With DFT-HSE06, we obtain for a neutral Li-on-Y antisite in LiYF4 (I41/a) (24-atom cell) a net spin moment of the cell of 2 μB and a largest spin moment on one atom of 0.544 μB.

Calculations on Ir substituting for Pt in PtLaMg (P4/nmm, tetragonal) (substituted fraction x = 1/8) with DFT-HSE06 yield a density of states within about 0.4 eV of the Fermi level of 0.514 states/eV per atom.

With DFT-r2SCAN, we obtain for a neutral Zn-on-Ga antisite in Zn3GaAlN4 (Cc) (36-atom cell) a mean outward shift of the defect site's first shell of neighbours of 0.075 Å and a largest shift of a host atom of 0.123 Å.

Calculations on Ag2Pt (100) (P2/m, monoclinic) (slab thickness = 6.9 Å) with EAM (force field) yield a surface energy of 1.1 J/m2.